amorphous InGaZnO4 of low density (5.24 g/cm³), metal with a share of the trapped electrons at interstitial H (charge -1; with two electrons trapped on metals); LAK ΔSCF on r²SCAN geometries (remark: not checked against measurements; a learned potential made the glass; without the cell's charged background, about 0.2 eV higher per unit of positive charge; some sites may ionize in a larger cell; most sites include a lasting rearrangement of the glass; most sites are probably less stable than at charge +1); avg. ΔBE(Zn 2p) (4 Zn sites, vs. mean Zn BE of the defect-free film) 0.09 eV; min. ΔBE(Zn 2p) (4 Zn sites, vs. mean Zn BE of the defect-free film) -0.21 eV; highest zinc 2p binding-energy shift among the 4 sites occupied by zinc, with that element's mean in the defect-free film taken as zero 0.61 eV